Simulation summary

rev-vdW-DF2//r2SCAN+rVV10 predicts that diamond(111), with one H on each top C atom, after replacing 4.6 H per nm² by F (in-plane supercell area: 0.88 nm2) (remark: r2SCAN+rVV10 missed its lab check on level shifts) has a modification-induced vacuum level shift, measured against the potential deep inside the slab of 1.24 eV.

optB88-vdW//rev-vdW-DF2 predicts that the reaction Co(Me-amd)2* + O* → Co(Me-amd)* + CH3NC(CH3)(O)NCH3* on Co(0001) (Me-amd: N,N'-dimethylacetamidinate) (remark: this method puts whole depositions too far uphill) has a surface reaction energy ΔE, each adsorbate in its own cell of 1.40 eV.

B3LYP-D4/C-PCM gives the first intermediate in the aqueous cleavage of the Si-Si bond of SiHF2-SiH3 (a cluster model of silicon) by F⁻ with NH4⁺ (3 further explicit waters, etchant at 1 mol/L, its parts already together, associative path; at this point: adduct) an internuclear distance of the scissile Si–Si bond to the leaving group of 2.380 Å, a Si–O bond distance (new bond) of 2.113 Å and an angle between the newly formed bond and the leaving-group bond of 88 °.

transition-state theory on HSE06-D3(BJ)//r2SCAN+rVV10 gives the etch step (*Ge)2(*GeF)GeF + HF(g) → (*Ge)2GeF2 + *GeHF (HF breaking the Ge-Ge dimer bond) on Ge(100)-(2×1):F with one F per dimer atom (lateral cell size: 1.28 nm²) (remark: r2SCAN+rVV10 missed its lab check on barriers) a decadic logarithm of the barrier-crossing rate constant in s⁻¹ from the adsorbed state at 25 °C of -10.5, a decadic logarithm of the barrier-crossing rate constant in s⁻¹ from the adsorbed state at 250 °C of -0.6 and a decadic logarithm of the barrier-crossing rate constant in s⁻¹ from the adsorbed state at 600 °C of 4.7.

HSE06 on r2SCAN geometries gives hexagonal ZnO (P63mc) with As substituting for 6.25% of the Zn atoms (2.6×10²¹ cm⁻³) (neutral dopant array, unrelaxed cell (undoped r2SCAN lattice), site symmetry m, SOC off) (remark: not checked against measurements) a spectral weight of the unfolded band at the Fermi surface of 63 %, an As-projected weight of the band at E_F of 7.0 % and a fraction of the band on the replaced host atom prior to doping, at the Fermi surface of 2.7 %.

HSE06 gives a Li–As defect pair (Li_{Ga}–As_{N}) in gallium(III) nitride (charge +1, spin 1/2, about C1 symmetry, nucleus: Ga with 4 N at 1.91 to 2.26 Å and 1 Li at 2.51 Å, 4.02 Å from the atom with the most spin) (remark: a lower, rearranged state exists; the isotropic part lacks core polarization) a ⁶⁹Ga principal hyperfine coupling constant (smallest in magnitude) of 12.3 MHz, a middle principal value of A(⁶⁹Ga) by magnitude of 12.4 MHz and a gallium-69 hyperfine parameter along the principal axis of strongest coupling of 18.6 MHz.

r2SCAN+rVV10 predicts that the band of the rock of CH3 bonded to C (mixed with the twist of CH2 bonded to C and Zn; the 3rd highest in wavenumber of 4 such; 3 modes per cell) at the reacting site after the step ZnEt2 → ZnEt* + Et* on Ru(0001), with a quarter layer of O in hcp hollows (2×2) (slab model with a cell area of 1.0 nm²) (remark: such values missed their lab check in r2SCAN+rVV10; the product may have lower forms) has a minimum harmonic wavenumber among the band's modes of 912 1/cm and a harmonic frequency ω of the band's highest-frequency mode of 959 1/cm.

TASK gives Hf-site Zn near the a-HfO₂/a-In₃GaZn₂O₈ interface (distance to interface 2 = 1.7 Å, in a-HfO₂, O coordination number 6) (remark: one site in one model; a metastable level in HSE06; not converged with the cell's size; the same calculation in HSE06 missed its lab check) a (-1/-2) charge transition level above the a-In₃GaZn₂O₈ VBM of 0.39 eV.

r²SCAN predicts that an O atom (bonded to 2 In and 1 Ga; 3.21 Å from the defect) at an O vacancy (charge 0; the missing O was bonded to 4 In; nearest metals In at 2.0 Å, In at 2.1 Å, In at 2.5 Å, In at 2.7 Å and Ga at 3.4 Å) in amorphous In-Ga-Zn oxide (In:Ga:Zn = 4:1:1) (remark: such values missed their lab check; a learned potential made the glass) has a ¹⁷O quadrupole coupling constant (C_Q) of 5.22 MHz and a η_Q of 0.14.

HSE06 on r2SCAN geometries gives a Zn atom (bonded to 4 O; 3.55 Å from the defect) at an O vacancy (charge +2; the missing O was bonded to 2 Ga and 2 Zn; nearest metals Ga at 1.9 Å, Zn at 2.4 Å, Ga at 2.4 Å, Zn at 2.5 Å and Zn at 3.6 Å) in amorphous oxide with a metal composition of In:Ga:Zn = 2:1:3 (remark: such values missed their lab check; a learned potential made the glass; includes a lasting rearrangement of the glass; the sign means little, as η is near 1) a ⁶⁷Zn NMR quadrupolar coupling parameter C_Q of -24.9 MHz.

HSE06 gives Rh on Si's site in β-Si3N4 (P63/m) (charge -2, spin 3/2, about Cs symmetry, nucleus: N with 3 Si at 1.70 to 1.75 Å, 4.53 Å from the atom with the most spin, mean of 2 alike) a ¹⁴N HFC principal value A_ii (lowest in magnitude) of 1.19 MHz, a ¹⁴N A-tensor eigenvalue of intermediate magnitude of 1.19 MHz, a ¹⁴N HFC tensor principal value of greatest magnitude of 1.60 MHz and a core-polarization contribution to the ¹⁴N isotropic hyperfine coupling constant of -0.06 MHz.

RPBE ΔSCF on r2SCAN+rVV10 geometries gives an I atom (in I3Ti; bonded to Ti, and to Ir of the surface; one of 2 alike) of reacted TiI4 (split into I3Ti (on Ir and O) and I (on Ir)) on Ir(111) with a quarter monolayer of O adsorbed at fcc hollows in a (2×2) pattern (adsorbate coverage of 0.98 per nm²) (remark: not checked against measurements; other products may be lower) a core-level I 3d5/2 binding-energy shift (relative to I bonded to Ti in gaseous titanium tetraiodide, after adding the adsorbate-free surface's work function) of -1.58 eV.

rev-vdW-DF2 predicts that the reaction Ni(iPr-dad)* → Ni* + iPr-dad* on Al-terminated Ni2Al3(10-11) (iPr-dad: 1,4-diisopropyl-1,4-diazabutadiene) (remark: this method missed its lab check; the barrier may be far too high, as the top wasn't joined to the reactant; no saddle, as the path falls straight to the products) has a ΔE_max of the proposed path vs. adsorbed reactant of 0.55 eV.

r2SCAN+rVV10 predicts that a slab of Pca2_1 Hf₀.₅Zr₀.₅O₂(111) in contact on both sides with the (111) surface of short-circuited iridium electrodes (6 cation planes thick, ordered alloy, fcc Ir strained to fit the film, abrupt single-domain model, polarization counted from cubic fluorite, with 1 O added for each outermost cation at its top interface, polarized toward the top interface, at the interface that the polarization points away from) (remark: not checked against measurements) has a Zr(film)–Ir(electrode) contacts per unit interface area of 13.3 per nm², a smallest interatomic separation between film-side Zr and electrode-side Ir of 3.07 Å and a mean contact distance d(Zr_film–Ir_electrode) of 3.41 Å.

DD-r2SCAN predicts that a vacancy–Cl defect pair (V_{O}–Cl_{O}) in cuprite dicopper oxide (most stable configuration of each charge state) (remark: not checked against measurements) has a relaxation volume of the defect with charge 0 of -11.1 Å³.

r2SCAN+rVV10 gives the ligand transfer F* + SiCl2(CH3)2 → Cl* + SiFCl(CH3)2, which hands Cl to a top Ga atom (originally bonded to 3 F and 2 O) on fluorinated β-Ga₂O₃(010) with 11.6 F/nm² (in-plane supercell area: 1.37 nm2) (remark: not checked against measurements; the surface is metastable, as it has a lower form) an adsorption energy before reaction (negative if bound) of -0.97 eV and a reaction energy before product desorption, relative to the separated reactants of -1.21 eV.

LC-ωPBE-D3(BJ)/SMD//B3LYP-D4 with no outer waters gives the aqueous conversion of [Zn(C3H4N2)2(OH)(H2O)2]⁺ (trigonal bipyramidal, singlet, ligand bound by 2 ring N, protonated at ring N ×2) to [Zn(C3H4N2)2(OH)(H2O)]⁺ (tetrahedral, singlet, ligand bound by 2 ring N, protonated at ring N ×2) (balanced by liquid water; ligand, in any protonation state: pyrazole) (remark: not checked against measurements) a standard Gibbs free energy change at 25 °C of -12.4 kJ mol⁻¹.

DD-PBE0 on HSE06 geometries gives vanadium (V, which isn't a vacancy) on Si's site next to interstitial H in 4H-SiC (P63mc) (4H polytype, charge 0, spin 1, on the quasi-cubic site of Si, about Cs symmetry, nucleus: Si with 4 C at 1.84 to 1.90 Å, 3.15 Å from the atom with the most spin, mean of 2 alike) a Voronoi atomic spin population ρ of 0.006 electrons.

rev-vdW-DF2 predicts that the reaction CH2CO* → CHCO* + H* on Cu(111) has a TS C···H distance (bond cleavage) of 1.55 Å, a rigid-slab imaginary frequency at the first-order saddle point, given as a positive number of 1133 1/cm, a total net Bader charge of the adsorbed species in the TS geometry of -0.29 e and a ZPE correction to the forward barrier of -0.17 eV.

r²SCAN predicts that an O atom (bonded to 4 In; 2.52 Å from the defect) at interstitial H (charge -1; as H on metal; nearest metals In at 1.8 Å, Ga at 2.1 Å, In at 2.7 Å, In at 2.9 Å and In at 3.3 Å) in non-crystalline In-Ga oxide of metal composition In:Ga = 3:1 (remark: such values missed their lab check; a learned potential made the glass; usually not the lowest form at this charge) has a ¹⁷O quadrupole coupling constant (C_Q) of -2.15 MHz and a η_Q of 0.79.

r2SCAN on HSE06 geometries predicts that a Sb-on-Hf substitution (Sb_{Hf}) in HZO (#7) (polar orthorhombic phase, Hf and Zr in alternate (001) planes, charge 0, spin 1/2, about C1 symmetry, nucleus: O with 1 Hf at 2.06 Å and 2 Zr at 2.06 to 2.18 Å, 2.59 Å from the atom with the most spin) (remark: this charge is never the stable one) has a ¹⁷O nuclear quadrupole coupling e²Qq/h of -1.40 MHz and a Voronoi atomic spin population ρ of 0.046 electrons.

r2SCAN+rVV10//rev-vdW-DF2 predicts that adsorbed SiH₃N(CH₃)₂ on Me-amd-precovered (1.9 nm⁻²) Ni/Si-terminated NiSi(111) (1.54 nm² cell, Me-amd: N,N'-dimethylacetamidinate) (remark: the same calculation in rev-vdW-DF2 missed its lab check on clean surfaces; the layer rearranges into a higher form than its reference, and a lower one may exist; an adsorbed state may be short-lived; the search may have missed a lower arrangement of the layer) has a chemisorption or physisorption energy (negative if bound) of -1.17 eV.

PBEsol ΔSCF on r2SCAN+rVV10 geometries gives a C atom (bonded to 3 H and C; one of 3 alike) of intact adsorbed NEt3 on (1̄11)-oriented monoclinic ZrO₂ after surface hydroxylation (4.5 × 10¹⁴ OH/cm² in bridging sites) (adsorbate coverage of 0.75 per nm²) (remark: its lab check passed, but had no case like this) a C 1s BE (vs. E_vac of the adsorbate-free surface, one-point calibration to experiment) of 289.99 eV.

optB86b-vdW on r2SCAN geometries gives Be on Ti's site in TiSi (Pnma) (remark: not checked against measurements) a Be impurity formation energy, referenced to bulk Be and bulk Ti of 3.25 eV.